Compound	Space group	Functional	Result
Ag6BO8S	I4_1/amd, #141	r2SCAN	Ag 4d orbital occupancy per atom 9.8; centroid of the occupied Ag 4d PDOS (E_F = 0) -3.14 eV; B 2p orbital occupancy per atom 1.0; centroid of the occupied B 2p PDOS (E_F = 0) -5.99 eV; S 3p orbital occupancy per atom 1.2; centroid of the occupied S 3p PDOS (E_F = 0) -8.14 eV
VTiCa2O6	P2_1/c, #14	r2SCAN+U	Ti 3d orbital occupancy per atom 1.9; barycentre of the filled part of the Ti 3d band referenced to the valence band edge E_v -4.53 eV; V 3d orbital occupancy per atom 2.9; barycentre of the filled part of the V 3d band referenced to the valence band edge E_v -3.83 eV; O 2p orbital occupancy per atom 5.1; barycentre of the filled part of the O 2p band referenced to the valence band edge E_v -3.60 eV
Zr2ScAs3	C2/m, #12	r2SCAN	Sc 3d orbital occupancy per atom 1.8; centroid of the occupied Sc 3d PDOS (E_F = 0) -2.71 eV; Zr 4d orbital occupancy per atom 3.0; centroid of the occupied Zr 4d PDOS (E_F = 0) -2.89 eV; As 4s orbital occupancy per atom 1.6; centroid of the occupied As 4s PDOS (E_F = 0) -11.32 eV
Mg5Ga2 (pentamagnesium digallide)	Ibam, #72	r2SCAN	Ga 4s orbital occupancy per atom 1.7; centroid of the occupied Ga 4s PDOS (E_F = 0) -6.44 eV; Ga 4p orbital occupancy per atom 3.9; centroid of the occupied Ga 4p PDOS (E_F = 0) -2.39 eV
Al3Sc2La	P4/mmm, #123	r2SCAN	La 5d orbital occupancy per atom 2.4; centroid of the occupied La 5d PDOS (E_F = 0) -1.93 eV; La 4f orbital occupancy per atom 0.2; centroid of the occupied La 4f PDOS (E_F = 0) -1.02 eV; Sc 3d orbital occupancy per atom 1.9; centroid of the occupied Sc 3d PDOS (E_F = 0) -1.82 eV
ThAu2In	Fm-3m	r2SCAN	In 5s orbital occupancy per atom 1.3; centroid of the occupied In 5s PDOS (E_F = 0) -5.69 eV; In 5p orbital occupancy per atom 2.3; centroid of the occupied In 5p PDOS (E_F = 0) -2.87 eV
TlAuAg2Mg2Sc2	P-4m2, #115	r2SCAN	Sc 3d orbital occupancy per atom 2.0; centroid of the occupied Sc 3d PDOS (E_F = 0) -1.84 eV; Ag 4d orbital occupancy per atom 9.8; centroid of the occupied Ag 4d PDOS (E_F = 0) -5.24 eV; Au 5d orbital occupancy per atom 9.7; centroid of the occupied Au 5d PDOS (E_F = 0) -5.01 eV
La2H4Po	R-3m, #166	r2SCAN	Po 6p orbital occupancy per atom 4.4; barycentre of the filled part of the Po 6p band referenced to the valence band edge E_v -1.57 eV
Al7Ga2Mo2	C2/m, #12	r2SCAN	Al 3p orbital occupancy per atom 2.0; centroid of the occupied Al 3p PDOS (E_F = 0) -4.28 eV
AuSr2Ba5	Cmc2_1, #36	r2SCAN	Ba 5p orbital occupancy per atom 6.0; centroid of the occupied Ba 5p PDOS (E_F = 0) -14.67 eV; Au 5d orbital occupancy per atom 9.9; centroid of the occupied Au 5d PDOS (E_F = 0) -4.42 eV
PbCe2Br8	C2/m	r2SCAN+rVV10	Pb 6s orbital occupancy per atom 2.0; barycentre of the filled part of the Pb 6s band referenced to the valence band edge E_v -7.41 eV; Pb 6p orbital occupancy per atom 1.4; Ce 5d orbital occupancy per atom 1.6; Ce 4f orbital occupancy per atom 1.2; barycentre of the filled part of the Ce 4f band referenced to the valence band edge E_v -0.24 eV
PtNiYLa	Amm2, #38	r2SCAN	La 5d orbital occupancy per atom 2.4; centroid of the occupied La 5d PDOS (E_F = 0) -2.32 eV; La 4f orbital occupancy per atom 0.2; centroid of the occupied La 4f PDOS (E_F = 0) -1.86 eV; Y 4d orbital occupancy per atom 1.9; centroid of the occupied Y 4d PDOS (E_F = 0) -2.37 eV
C15H12BrNO2S	P-1, #2	r2SCAN+rVV10	C 2p orbital occupancy per atom 2.7; barycentre of the filled part of the C 2p band referenced to the valence band edge E_v -5.21 eV; H 1s orbital occupancy per atom 0.7; barycentre of the filled part of the H 1s band referenced to the valence band edge E_v -5.45 eV; O 2p orbital occupancy per atom 4.2; barycentre of the filled part of the O 2p band referenced to the valence band edge E_v -4.46 eV
Au8Ga3	Cmmm	r2SCAN	Au 5d orbital occupancy per atom 9.7; centroid of the occupied Au 5d PDOS (E_F = 0) -4.68 eV; Ga 4s orbital occupancy per atom 1.4; centroid of the occupied Ga 4s PDOS (E_F = 0) -7.13 eV; Ga 4p orbital occupancy per atom 2.4; centroid of the occupied Ga 4p PDOS (E_F = 0) -4.28 eV
Zn5Cu4Zr2	Fmmm, #69	r2SCAN	Zr 4d orbital occupancy per atom 3.5; centroid of the occupied Zr 4d PDOS (E_F = 0) -2.06 eV; Cu 3d orbital occupancy per atom 9.7; centroid of the occupied Cu 3d PDOS (E_F = 0) -3.52 eV; Zn 3d orbital occupancy per atom 10; centroid of the occupied Zn 3d PDOS (E_F = 0) -7.59 eV
Sn2Au8Si	C2/m, #12	r2SCAN	Si 3p orbital occupancy per atom 3.1; centroid of the occupied Si 3p PDOS (E_F = 0) -4.92 eV
Au2Ba6As	Pnnm, #58	r2SCAN	Ba 5p orbital occupancy per atom 6.0; centroid of the occupied Ba 5p PDOS (E_F = 0) -14.53 eV; Au 5d orbital occupancy per atom 9.9; centroid of the occupied Au 5d PDOS (E_F = 0) -4.75 eV; As 4s orbital occupancy per atom 1.9; centroid of the occupied As 4s PDOS (E_F = 0) -9.79 eV
Ba5Pt2Au2	Cmce	r2SCAN	Ba 5p orbital occupancy per atom 6.0; centroid of the occupied Ba 5p PDOS (E_F = 0) -14.17 eV; Pt 5d orbital occupancy per atom 9.5; centroid of the occupied Pt 5d PDOS (E_F = 0) -2.72 eV; Au 5d orbital occupancy per atom 9.9; centroid of the occupied Au 5d PDOS (E_F = 0) -4.67 eV
Ba7PtB6O18	R-3, #148	r2SCAN	Ba 5p orbital occupancy per atom 5.9; barycentre of the filled part of the Ba 5p band referenced to the valence band edge E_v -10.45 eV; Pt 5d orbital occupancy per atom 7.7; barycentre of the filled part of the Pt 5d band referenced to the valence band edge E_v -3.07 eV; B 2p orbital occupancy per atom 1.1; barycentre of the filled part of the B 2p band referenced to the valence band edge E_v -3.90 eV
Mg2GdEu	P4/mmm, #123	r2SCAN	Eu 5d orbital occupancy per atom 2.0; centroid of the occupied Eu 5d PDOS (E_F = 0) -1.30 eV; Eu 4f orbital occupancy per atom 6.9; centroid of the occupied Eu 4f PDOS (E_F = 0) -0.46 eV; Gd 5d orbital occupancy per atom 2.6; centroid of the occupied Gd 5d PDOS (E_F = 0) -1.18 eV
SrRh2Al10	Cmcm	r2SCAN	Rh 4d orbital occupancy per atom 8.5; centroid of the occupied Rh 4d PDOS (E_F = 0) -3.57 eV; Al 3p orbital occupancy per atom 2.2; centroid of the occupied Al 3p PDOS (E_F = 0) -4.11 eV
IrSc2Si2	P4/mbm, #127	r2SCAN	Sc 3d orbital occupancy per atom 1.9; centroid of the occupied Sc 3d PDOS (E_F = 0) -2.09 eV; Ir 5d orbital occupancy per atom 8.1; centroid of the occupied Ir 5d PDOS (E_F = 0) -3.08 eV; Si 3p orbital occupancy per atom 3.1; centroid of the occupied Si 3p PDOS (E_F = 0) -3.52 eV
KPbTiCl6	Cc	r2SCAN+U+rVV10	K 3p orbital occupancy per atom 6.0; barycentre of the filled part of the K 3p band referenced to the valence band edge E_v -12.87 eV; Pb 6s orbital occupancy per atom 2.0; barycentre of the filled part of the Pb 6s band referenced to the valence band edge E_v -7.30 eV; Pb 6p orbital occupancy per atom 1.2; Ti 3d orbital occupancy per atom 2.4
TiGaCuSe3	Cmcm, #63	r2SCAN	Ga 4s orbital occupancy per atom 1.8; centroid of the occupied Ga 4s PDOS (E_F = 0) -4.49 eV; Ga 4p orbital occupancy per atom 1.1; Cu 3d orbital occupancy per atom 9.6; centroid of the occupied Cu 3d PDOS (E_F = 0) -3.09 eV; Ti 3d orbital occupancy per atom 2.7